Computed values

AlP (F-43m) with C on 3.12% of the P sites (7.6×10²⁰ cm⁻³), periodic array of neutral dopants, at the undoped r2SCAN lattice, no spin-orbit coupling; TASK on r2SCAN geometries (remark: not checked against measurements); number of free holes per dopant atom: 1
bond cleavage in SiHCl3* forming SiHCl2* + Cl* on Si-terminated tetragonal MoSi2(112) after preadsorption of 8.1 Cl atoms nm⁻², surface cell area 1.24 nm²; optB88-vdW//rev-vdW-DF2 (remark: the same calculation in rev-vdW-DF2 missed its lab check on clean surfaces' barriers; the layer has a lower arrangement that the search missed; the surface itself rearranges; the layer rearranges into a higher form than its reference, and a lower one may exist; may include a further rebuilding of the surface); ETS − E(gas-phase reactant): 2.23 eV
otherwise H-terminated Si(110), band of the bend of SiH bonded to two Cl and Ge (the lower in wavenumber of 2 such; one mode per cell) at the reacting site after the step SiHCl3(g) → SiHCl2* + Cl* (at two bonded surface atoms (bare Ge and bare Ge)), cell area 1.3 nm²; PBEsol (remark: not checked against measurements; the product may have lower forms); integrated IR absorption intensity per cell, polarised along the surface normal: 52 km/mol
non-crystalline In-Ga oxide of metal composition In:Ga = 2:1, Ga atom (bonded to 4 O; 3.99 Å from the defect) at an O vacancy (charge 0; the missing O was bonded to 1 In and 2 Ga; nearest metals Ga at 1.5 Å, In at 2.1 Å, Ga at 2.1 Å, In at 3.0 Å and In at 3.5 Å); HSE06 on r2SCAN geometries (remark: such values missed their lab check; a learned potential made the glass); ⁷¹Ga quadrupolar coupling constant C_Q: 23.8 MHz
wurtzite GaN, complex formed by N-site As and Ga-site Mn, charge +1, spin 3/2, about Cs symmetry, nucleus: Ga with 4 N at 1.91 to 1.97 Å, 2.84 Å from the atom with the most spin, mean of 2 alike; DD-PBE0 on HSE06 geometries (remark: the isotropic part lacks core polarization); ⁶⁹Ga isotropic hyperfine coupling: 13.5 MHz; axial hyperfine coupling constant b of ⁶⁹Ga (with A∥ = a + 2b): 1.03 MHz
a Ga vacancy with added 3 H near the interface of Si3N4 on the polar faces of Al0.25Ga0.75N, 3.2 Å into the Al0.25Ga0.75N from interface 1, the metal face, (0001), of Al0.25Ga0.75N against Si3N4; HSE06 (remark: one site in one model; not checked against measurements); Eb relative to 3 free H atoms (positive if bound), at fixed charge q = 0: 14.09 eV; binding energy vs. 3 free H atoms (bound if > 0), Fermi energy at the centre of the Al0.25Ga0.75N gap: 13.84 eV; energy to remove 3 H atoms to the free-atom limit, Fermi level at the bottom of the Al0.25Ga0.75N conduction band: 8.83 eV
bare TiN(111), ending in Ti, Ru atom (bonded to 3 Ti of the surface) of reacted RuO4 (split into Ru (on Ti) and 4 × O (on Ti)), coverage 1.08 per nm²; r2SCAN on r2SCAN+rVV10 geometries (remark: other products may be lower); Bader atomic charge q(Ru) in the electronic ground state: -1.08 e; Q_Bader of Ru (final state, incl. core-hole charge): -1.09 e; screening electrons gained by the adsorbate with the core hole (Bader count, which overstates charge transfer): 1.02
aqueous conversion of [Mg(C6H6O7)(H2O)3] (octahedral, singlet, ligand bound by 1 alcohol OH and 2 carboxyl O, protonated at carboxyl O and coordinated alcohol O) to [Mg(C6H6O7)(H2O)5] (octahedral, singlet, ligand bound by 1 carboxyl O, protonated at alcohol O and carboxyl O), balanced by liquid water; ligand, in any protonation state: citrate; ωB97M-V/SMD//B3LYP-D4 with no outer waters (remark: not checked against measurements); standard free energy change ΔG° at 25 °C: 31.1 kJ mol⁻¹
gas-phase protolysis TiCpCl3 + CH3OH → Ti(CH3O)Cl3 + CpH; ωB97X-D3(BJ); Ti-O bond length in the first product (bond formed by the reaction): 1.71 angstrom; Mayer bond index for the Ti-O bond formed in the first product: 1.16; Hirshfeld atomic charge of titanium in product 1: 0.48 e; distance between the newly bonded H and C atoms in the second product: 1.11 angstrom; Mayer bond order of the second product's new hydrogen–carbon bond: 0.92
amorphous In-Ga-Zn oxide (In:Ga:Zn = 3:2:1), O atom (bonded to 1 In, 1 Ga and 2 Zn at 1.96 to 2.32 Å), defect-free, quenched sample 3; r2SCAN (remark: such values missed their lab check; a learned potential made the glass); C_Q(¹⁷O): -1.49 MHz; quadrupolar asymmetry parameter ηQ: 0.81
alpha-Al2O3, complex formed by Al-site C and a vacant O site, spin state with total moment 1 μB for defect charge +2 and 0 μB for defect charge +1; r2SCAN + one-dimensional multiphonon theory with HSE06 coupling (remark: one charge is never the lowest (negative U); a lower electronic state was found; one vibration describes it poorly; other routes probably dominate; depends on where the coupling is taken; such values missed their lab check badly, and real capture can be far faster); direct NMP electron capture cross section, 300 K, charge state +2: 2.1e-20 cm²
amorphous In-Ga-Zn-O (In:Ga:Zn = 4:1:1), Ga atom (bonded to 4 O; 2.35 Å from the defect) at an O vacancy holding two H (charge 0; as two H on metals; the missing O was bonded to 4 In; nearest metals In at 2.1 Å, In at 2.2 Å, In at 2.3 Å, In at 2.4 Å and Ga at 3.2 Å); LAK on r2SCAN geometries (remark: such values missed their lab check; a learned potential made the glass); ⁷¹Ga quadrupolar coupling constant C_Q: 14.5 MHz
Mg_n cluster (n = 3) on silylated α-cristobalite SiO2(101) (OSiMe3 coverage 2.4 nm⁻², OH coverage 2.4 nm⁻²), prior to any reaction with the substrate; PBEsol (remark: the same calculation in r2SCAN+rVV10 missed its lab check; may include a change of the surface itself; an atom lies within the surface; the flat form isn't level); energy of the non-flat (heaped or upright) geometry referenced to the flat-lying geometry: -0.21 eV
non-crystalline Ga-Zn oxide of metal composition Ga:Zn = 1:5, Zn atom (bonded to 4 O; 3.86 Å from the defect) at an O vacancy (charge +2; the missing O was bonded to 4 Zn; nearest metals Zn at 2.3 Å, Zn at 2.4 Å, Zn at 2.6 Å, Zn at 3.3 Å and Zn at 3.4 Å); LAK on r2SCAN geometries (remark: such values missed their lab check; a learned potential made the glass); C_Q (e²qQ/h) of ⁶⁷Zn: 19.7 MHz
a single Mo adatom at a B step (with a triangular microfacet) of Re(0001); transition-state theory on RPBE with r2SCAN+rVV10's prefactor (remark: the same calculation in r2SCAN+rVV10 missed its lab check on barriers); terrace diffusion hop rate per path at 25 °C: 1.5e+07 s⁻¹; terrace diffusion hop rate per path at 100 °C: 1.7e+08 s⁻¹; terrace diffusion hop rate per path at 250 °C: 2.6e+09 s⁻¹; terrace diffusion hop rate per path at 400 °C: 1.2e+10 s⁻¹
the first transition state in the aqueous cleavage of the Si-Si bond of Si(SiH3)(OH)2-SiH3 (a cluster model of silicon) by HF, 2 further explicit waters, etchant at 1 mol/L, associative path; at this point: Si-F forms and 2 H transfers; B3LYP-D4/C-PCM; Si–Si_LG distance (LG: leaving group): 2.349 angstrom; magnitude of the imaginary frequency ν‡: 501 cm-1; silicon–fluorine separation along the forming bond: 1.939 angstrom; angle between the incoming and leaving groups at the reaction center: 82 °
surface-hydroxylated m-ZrO2(-111) (4.5 OH_br/nm²), Zr atom (in C4H11N2Zr; bonded to 2 N and C, and to 2 O of the surface) of the adsorbed product of the step O-Zr(NMe2)3* → O-Zr(NMe2)(NMeCH2)* + HNMe2 (earlier: Zr(NMe2)4 binds at O-H and loses NMe2 as HNMe2), adsorbed at a surface density of 0.75 × 10¹⁴ per cm²; HSE06 ΔSCF on r2SCAN+rVV10 geometries (remark: its lab check passed, but had no case like this; its calibration, in a metal, may not carry over; the product may have lower forms; less sure for a transition metal in a compound); BE(Zr 3d5/2) relative to E_vac of the surface prior to adsorption (single-line experimental calibration): 184.97 eV
Mo substituting for Al near the a-Al2O3/a-InGa3Zn2O8 interface, 0.0 Å deep in the a-InGa3Zn2O8 layer measured from interface 1, bonded to 5 O; HSE06 (remark: one site in one model); net spin magnetic moment in charge state +1: 2 μ_B; minimum bond length at the Mo atom (Mo–O bond), charge state +1: 1.878 angstrom; IAO atomic charge of Mo for the defect in charge state +1: 1.60 e; Hirshfeld spin moment of the Mo atom carrying the most spin, charge state +1: 1.56 μ_B
interstitial Ir in organosilicate glass (SiCOH) with CH2 making up a quarter of the inter-silicon bridges, q = +3, ensemble mean over amorphous models, lowest-energy site in each; r2SCAN (remark: this method missed its lab check; the glass is a bond-switching model); nearest-neighbor distance of Ir: 1.72 angstrom
zinc-blende GaSb, Sb-site Br; HSE06 (remark: an unsure finite-size correction); emission linewidth at 300 K for hole capture by the +1 charge state: 0.21 eV
NiSi (space group Pnma), N-O pair (both atoms off-center substitutionals on Ni sites), MnP-type structure, 96-site supercell, pair separation 2.67 Å, ideal site separation 3.85 Å, 1 shared host neighbour(s), N coordinated by 3 Si and 1 Ni, O coordinated by 3 Si; PBEsol on rescaled r2SCAN geometries (remark: not checked against measurements; may include binding to the vacancies beside the guests; the interaction reaches far, so further shells and periodic images may matter); Eb (positive if bound): 0.575 eV
amorphous Ga-Zn oxide (Ga:Zn = 1:2), Ga atom (bonded to 4 O; 3.39 Å from the defect) at interstitial H (charge -1; as H on metal; nearest metals Zn at 1.7 Å, Ga at 1.8 Å, Ga at 2.7 Å, Zn at 2.8 Å and Zn at 3.0 Å); r2SCAN (remark: not checked against measurements; a learned potential made the glass; usually not the lowest form at this charge; includes a lasting rearrangement of the glass; without the cell's charged background, about 0.2 eV higher per unit of positive charge; with the core hole its sign may differ); Ga 1s binding energy shift in the initial-state approximation, relative to the Ga mean in the pristine film: -0.27 eV; defect-induced initial-state shift in the Ga 1s binding energy of the same atom: -0.08 eV
NbOI2-type NbOF2 monolayer, in a form with the cell's two metals shifted opposite ways, on the polar form's lattice; r2SCAN+rVV10 (remark: not checked against measurements); energy change on going from the polar form to this one: -4.61 meV per 8-atom cell
free sheet of graphene, one impact of a neutral 25 eV F atom, incident along the normal, on a line that passes 1.10 Å from C at the top and 1.11 Å from C at the top, slab at 0 K, depths below the host's highest atom, negative above it; r2SCAN molecular dynamics (remark: one trajectory, not a mean); potential energy change at 145.5 fs: 9.10 eV
pristine (010) facet of β-phase Ga2O3, etch step PF3(g) → F (on 2 Ga) + PF2 (on 1 Ga and 1 O), with the surface's Ga-O parted (PF3 breaking its P-F bond), 1.37 nm² surface cell; r2SCAN+rVV10 (remark: the saddle covers only a later part of the step; the surface is metastable, as it has a lower form; charges from the smooth valence density); Bader charge of the reacting Ga atom at the transition state: 1.92 e; Bader charge of the reacting O atom at the transition state: -1.38 e; Bader charge of the reacting P atom at the transition state: 2.49 e; Bader charge of the reacting F atom at the transition state: -0.74 e
gas-phase dissociative ionization e⁻ + AlMe3(thf) → AlMe3⁺ + THF + 2 e⁻, thf: tetrahydrofuran; CCSD(T)//ωB97X-D3(BJ) (remark: not checked against measurements); thermochemical onset at 0 K: 9.99 eV
monoclinic HfO2 (space group P21/c), In on Hf's site next to N on O's site, charge -1, spin 1/2, on the O site with 3 Hf at a mean 2.08 Å, about C1 symmetry, nucleus: Hf with 6 O at 2.04 to 2.25 Å and 1 N at 2.16 Å, 2.16 Å from the atom with the most spin; HSE06 (remark: this charge is never the stable one; the isotropic part lacks core polarization); principal component of A(¹⁷⁷Hf) with the smallest absolute value: -22.3 MHz; ¹⁷⁷Hf principal hyperfine coupling constant (middle by magnitude): -22.9 MHz; largest-magnitude principal value of the ¹⁷⁷Hf hyperfine tensor: -24.5 MHz
bare Rh(111), band of the C-H stretch of CH3 bonded to C (the lower in wavenumber of 2 such; one mode per cell) at the reacting site before the step Et* + H* → C2H6 (earlier: C2H6 dissociates at a bond to H), 1.0 nm² cell; PBEsol; d_avg of the bonds involved in the stretching mode: 1.148 angstrom
amorphous In-Ga oxide (In:Ga = 1:2), O atom (bonded to 2 In and 2 Ga at 1.85 to 2.25 Å), defect-free, quenched sample 4; r2SCAN (remark: such values missed their lab check; a learned potential made the glass); C_Q(¹⁷O): 2.02 MHz; quadrupolar asymmetry parameter ηQ: 0.31
beta-SiC, complex formed by C-site B and Si-site P, 3C polytype, charge 0, C3v symmetry, atom: the defect's B, with 1 P and 3 Si as neighbours; RPBE at r2SCAN's lattice; highest single-atom vibrational wavenumber with all other atoms frozen: 813 cm-1
O-covered Au(111) at a coverage of 20.6 O atoms/nm², starting from the clean surface, 0.87 nm² surface cell; r2SCAN+rVV10 (remark: a rebuilt layer, which a real surface needn't reach); initial mean Bader charge of surface Au later bonded to 1 added O: 0.03 e; Q_Bader (mean, after modification) of surface Au bonded to 1 added O: 0.18 e; starting mean length of the surviving Au–Au back bonds at surface Au to which 1 added O will be bonded: 2.897 angstrom; post-modification average Au–Au back-bond distance (unbroken bonds) at surface Au sites with 1 added O: 2.911 angstrom
Ir (space group Fm-3m), vanadium atoms randomly occupying iridium lattice sites, concentration of 12.0 per 100 host sites; PBEsol; closest V···V contact: 2.70 angstrom; shortest V–Ir distance: 2.56 angstrom; closest Ir···Ir contact: 2.61 angstrom